DFT results

At the GGA-PBEsol level, TiMoRu6 in No. 187 ((11-20) in-plane biaxial strain of +1.6%) shows a unit cell dimension a of 5.494 angstrom, a c-axis lattice parameter of 4.356 angstrom, a theoretical density of 11.11 g/cm3, a nearest-neighbor distance averaged over all atoms of 2.661 angstrom, a shortest Ti–neighbor distance in the first coordination shell of 2.653 angstrom and a maximum first-shell bond length around titanium of 2.774 angstrom.

According to GGA-PBEsol, ordered Cd0.5Hg0.5BeS2 in No. 156 has a unit cell dimension a of 3.730 angstrom, a c-axis lattice parameter of 12.75 angstrom, a theoretical density of 4.964 g/cm3, a nearest-neighbor distance averaged over all atoms of 2.230 angstrom, a shortest Cd–neighbor distance in the first coordination shell of 2.461 angstrom and a maximum first-shell bond length around cadmium of 2.477 angstrom.